First-principles data

1. reaction Ir(EtCp)(cod)* + O* → Ir(cyclo[CH2CH2CHCHCH2CHCHCH])(EtCp)* + OH* on Ir(100), cod: 1,5-cyclooctadiene: RPBE//rev-vdW-DF2 energy barrier measured from the isolated adsorbed reactants 1.32 eV